At the PBEsol level, EuCu4Sn2 (I4/mcm) shows a K0 of 95 GPa.